First-principles data

Q: What does r²SCAN on HSE06 geometries give for a silver dopant on a silicon site in 3C-SiC [F-43m] (3C polytype, charge 0, spin 3/2, about Td symmetry, nucleus: C with 4 Si at 1.88 to 1.89 Å, 4.78 Å from the atom with the most spin, mean of 12 alike) (remark: in a test radical the isotropic part was over 25% off the all-electron value)?
A: The isotropic ¹³C hyperfine coupling constant is 5.82 MHz and the b(¹³C) (where A∥ = a + 2b) is 1.50 MHz.

Q: What does DFT-HSE06 give for O on C's site next to S on C's site in C [Fd-3m] (charge +1, spin 1/2, about Cs symmetry, nucleus: C with 4 C at 1.53 to 1.55 Å, 2.34 Å from the atom with the most spin)?
A: The isotropic ¹³C hyperfine coupling constant is 20.9 MHz, the b(¹³C) (where A∥ = a + 2b) is 2.55 MHz, the Voronoi spin population of the atom is 0.021 electrons, the s contribution to the site's PAW-sphere spin magnetisation is 0.003 electrons and the Np↑ − Np↓ in the atom's PAW sphere is 0.010 electrons.